| Crystal | Space group | System | Theory | Remark | Result |
|---|---|---|---|---|---|
| gas-phase reaction TiCp2Cl2 + HF → TiCp2FCl + HCl | - | - | PBE0-D3(BJ) | - | magnitude of the transition state's imaginary frequency 92 cm-1; F-H distance in the transition state (breaking bond) 0.963 Å; Ti-Cl distance in the transition state (breaking bond) 2.654 Å; Cl-H distance in the transition state (forming bond) 1.842 Å; Ti-F distance in the transition state (forming bond) 2.484 Å |
| Na adatom on a freestanding 2H-MoSe2 monolayer | - | - | DFT-HSE06 | depends on the cell's size; such values missed their lab check | transition level above valence band (+1/0) 1.50 eV; transition level below conduction band (+1/0) 0.48 eV; transition level relative to the vacuum level (+1/0) -4.23 eV |
| β-Si3N4(0001) with 6.0 NH2 and 6.0 NH per nm² | - | band of the scissor of NH2 bonded to Si (6 modes per cell) at the reacting site before the step N-MoF5* + N2H4 → N-MoF4(NHNH2)* + HF (earlier: MoF6 binds at N-H and loses F as HF; one surface proton had also moved), 1.5 nm² cell | DFT-PBEsol | not checked against measurements; rough, from few k-points | infrared intensity (per cell, summed over both in-plane directions) 51 km/mol |
| (100) facet of HfF4 | - | reaction Hf* + 4 F* + 4 SiH4(g) → Hf vacancy + HfH4(g) + 4 SiH3F(g) at a top Hf atom (originally bonded to 6 F), in-plane supercell area: 1.52 nm2 | rev-vdW-DF2//r²SCAN+rVV10 | r2SCAN+rVV10 missed its lab check on which materials etch | overall reaction energy per atom removed 7.70 eV |
| one oxygen atom incorporated on the silicon sublattice of Ti5Si3 at 5.1 Å below the Si/Ti-terminated (0001) face | - | O displaced from the lattice site after relaxation | BEEF-vdW on rescaled rev-vdW-DF2 geometries | the same calculation in rev-vdW-DF2 missed its lab check on pure metals | substitution energy (O taken from gaseous H2O minus H2, Si returned to solid Si) 1.47 eV |
| a-Ga-Zn-O (cation ratio Ga:Zn = 1:1) | - | O atom (bonded to 1 Ga and 3 Zn; to 4 Zn without the defect; 2.61 Å from the defect) at interstitial H (charge -1; as H on metal; nearest metals Zn at 1.7 Å, Zn at 1.9 Å, Zn at 2.3 Å, Zn at 2.8 Å and Zn at 3.0 Å) | DFT-r2SCAN | not checked against measurements; a learned potential made the glass; usually not the lowest form at this charge; includes a lasting rearrangement of the glass; without the cell's charged background, about 0.2 eV higher per unit of positive charge; with the core hole its sign may differ | initial-state O 1s binding-energy shift (relative to its element's mean in the defect-free film) -0.41 eV; initial-state O 1s binding-energy shift (relative to the same atom without the defect) -0.20 eV |
| the intermediate in the aqueous cleavage of the Si-Br bond of SiH3-Br by F⁻ | - | 3 further explicit waters, etchant at 1 mol/L, associative path; at this point: adduct | B3LYP-D4/C-PCM | - | Si-Br distance (bond to the leaving group) 2.856 Å; Si-F distance (new bond) 1.713 Å; angle between the new bond and the bond to the leaving group 180 degrees |
| RuSi | Pm-3m | C in an interstitial position (C(i)), CH4/H2 atmosphere at 1 bar per gas, in the absence of compound formation | RPBE on rescaled r²SCAN geometries | not checked against measurements | log10 of the solubility in C atoms per host atom (100 °C) -53.5; log10 of the solubility in C atoms per host atom (400 °C) -27.3; log10 of the solubility in C atoms per host atom (800 °C) -15.0 |